Computed values

r²SCAN run on TiB2 (space group P6/mmm), interstitial N, another low site, N next to 2 B, 1.10 Å from the nearest ideal B site (remark: not checked against measurements) finished: site energy relative to the r2SCAN minimum, N surrounded by 2 B with displaced host B, ZPE-uncorrected = 0.11 eV
ωB97M-V//r2SCAN+rVV10 run on MgCp2 adsorbed on bare monoclinic HfO2(001), coverage 0.95 per nm², intact (remark: not checked against measurements; partly dissociated, with a bond stretched by over 18%; the surface is metastable, as it has a lower form; a bond of the surface opens) finished: adsorption energy (negative if bound) = -3.04 eV
RPBE//rev-vdW-DF2 run on surface reaction HCOOH_ads → COOH_ads + H_ads on Ru(0001) with 5.9 × 10¹⁴ cm⁻² of preadsorbed CO, 1.02 nm² cell (remark: the barrier may be too high, as the path starts above the reactants' lowest state; any barrier to entering the layer is left out) finished: apparent activation energy relative to the gas-phase reactant = 0.77 eV
r²SCAN run on trigonal diniobium nitride (space group P-31m, trigonal), vacancy-mediated migration of sodium, on Nb's site, paired with a vacancy of Nb, rich limits set by the pure elements or spontaneous vacancies, ignoring other compounds (remark: this method missed its lab check; diffusion in real samples may be far faster) finished: activation energy of diffusion with equilibrium vacancies, Nb-rich = 6.18 eV, activation energy of diffusion with equilibrium vacancies, N-rich = 4.60 eV
HSE run on monoclinic IGZO (space group P2/m, monoclinic), vacancy-silicon pair (V_In–Si_Ga), with its cations ordered, on the In site with 6 O neighbours at a mean 2.19 Å, net spin 2 μB at charge +2 and 1 μB at charge +1 (remark: the same atoms are lower as another defect) finished: (+/2+) double donor level above the valence band = 0.53 eV, (+/2+) double donor level below the conduction band = 2.49 eV
B2GP-PLYP-D3(BJ)//ωB97X-D3(BJ) run on the gas-phase dissociative electron attachment e⁻ + PtCpMe3 → PtCpMe2 + CH3⁻ (remark: not checked against measurements) finished: thermochemical onset at 0 K = 2.36 eV
r²SCAN run on amorphous indium-zinc oxide (1:3 In:Zn), O atom (bonded to 2 In and 2 Zn; 2.56 Å from the defect) at two interstitial H from a split H2 (charge 0; as one H on metal and a hydroxyl; the metals nearest to either H are Zn at 1.6 Å, Zn at 1.7 Å, Zn at 2.5 Å, Zn at 2.5 Å and In at 2.7 Å) (remark: such values missed their lab check; a learned potential made the glass; includes a lasting rearrangement of the glass) finished: oxygen-17 quadrupolar coupling C_Q = 5.64 MHz, asymmetry parameter of the nuclear quadrupole interaction = 0.50
PBEsol ΔSCF on r2SCAN geometries run on corundum (aluminum oxide), vacancy-gallium pair (V_O–Ga_Al), charge -2, atom: Al with 5 O at 1.87 to 2.11 Å and 1 Ga at 2.33 Å, 2.3 Å from the defect (remark: such values missed their lab check, which had only other elements) finished: ΔBE(Al 2p) vs. defect-free bulk = -2.47 eV
LAK on r2SCAN geometries run on amorphous Ga-Zn oxide (Ga:Zn = 5:1), Ga atom (bonded to 4 O; 3.69 Å from the defect) at an O vacancy (charge +2; the missing O was bonded to 3 Ga; nearest metals Ga at 1.8 Å, Ga at 2.0 Å, Ga at 2.4 Å, Ga at 3.2 Å and Ga at 3.2 Å) (remark: such values missed their lab check; a learned potential made the glass) finished: ⁷¹Ga NMR quadrupolar coupling parameter C_Q = 18.4 MHz
LAK on r2SCAN geometries run on amorphous 5:1:3 indium-gallium-zinc oxide, Zn atom (bonded to 4 O; 2.50 Å from the defect) at an O vacancy with one H 2.5 Å away (charge -1; as H on metal; the missing O was bonded to 3 In and 1 Zn; the metals nearest to the vacant site are In at 1.6 Å, In at 1.8 Å, Zn at 2.7 Å, In at 2.7 Å and In at 3.3 Å) (remark: such values missed their lab check; a learned potential made the glass; metals trap two of the electrons, and in HSE06 such forms are almost never as stable as charge +1) finished: ⁶⁷Zn quadrupole coupling C_Q (eQV_zz/h) = -36.4 MHz
LDA on PBEsol geometries run on amorphous Ti48C12N40, melt-quenched (remark: some light atoms bonded to each other; a learned potential made the glass) finished: electronic density of states at the Fermi energy = 0.40 states/(eV atom)
RPBE//r2SCAN+rVV10 run on otherwise H-covered 3C-SiC(001)-2×1, reaction SiHCl(g) → SiHCl* (addition to dangling bonds; one Si atom bonds to the bare site) at a bare Si atom, a neighbouring Si bears H, 1.52 nm² cell (remark: not checked against measurements) finished: reaction energy from separated reactants to product = -1.57 eV
RPBE//rev-vdW-DF2 run on the reaction SiH4* → SiH3* + H* on Si-terminated PtSi(011) (axes b < a < c) precovered with 10.1 F per nm², 1.58 nm² cell (remark: the surface itself rearranges; the layer rearranges into a lower form than its reference; an adsorbed state may be short-lived; it may split as it lands; the layer has a lower arrangement that the search missed; counts from the reactant's rearranged layer; the top may be too high, as its layer is in a higher form than the reactant's; may include a further rebuilding of the surface; the barrier may be too low, as DFT didn't follow the whole path) finished: activation energy from the adsorbed reactant = 1.61 eV
transition-state theory with Eckart tunneling on PBE0-D3(BJ)//ωB97X-D3(BJ) run on vapor-phase ligand metathesis of In(C₂H₅)₂F with Zn(C₂H₅)₂ giving In(C₂H₅)₃ and Zn(C₂H₅)F (remark: not checked against measurements; part of the path wasn't followed, so the barrier may be higher; overstated, as the saddle lies below the reactants) finished: log10 of the high-pressure-limit rate constant (cm³ molecule⁻¹ s⁻¹) at 100 °C = -11.3, log10 of the high-pressure-limit rate constant (cm³ molecule⁻¹ s⁻¹) at 200 °C = -11.4, log10 of the high-pressure-limit rate constant (cm³ molecule⁻¹ s⁻¹) at 300 °C = -12.0, log10 of the high-pressure-limit rate constant (cm³ molecule⁻¹ s⁻¹) at 400 °C = -12.6
r²SCAN run on interstitial hydrogen in amorphous indium germanium oxide (In:Ge = 5:1), charge -1, as a hydroxyl whose O is bonded to In at 2.23 Å, In at 2.27 Å, In at 2.47 Å, with the next O 2.11 Å from H (remark: a learned potential made the glass; this method's wavenumbers just missed their lab check) finished: calculated harmonic O-H stretch frequency = 3600 cm-1, d_O-H = 0.972 angstrom, H Bader charge = 0.57 e
transition-state theory on r2SCAN+rVV10 with PBEsol's prefactor run on isolated Bi adatom at the B-type step (triangular microfacet) on Hf(0001) (remark: this method missed its lab check on barriers; the slab's magnetism may be an artefact; the prefactor is assumed, and may be tenfold off) finished: rate constant k(25 °C) per path for descent of the step by the exchange mechanism = 3.7e+08 s⁻¹, rate constant k(100 °C) per path for descent of the step by the exchange mechanism = 1.8e+09 s⁻¹, rate constant k(250 °C) per path for descent of the step by the exchange mechanism = 1.1e+10 s⁻¹, rate constant k(400 °C) per path for descent of the step by the exchange mechanism = 3.1e+10 s⁻¹